1. amorphous InGaZnO₄, In atom (bonded to 5 O at 2.05 to 2.24 Å), defect-free, quenched sample 1: LAK on r2SCAN geometries (remark: such values missed their lab check, which had only other elements; a learned potential made the glass) quadrupole coupling C_Q of ¹¹⁵In 248 MHz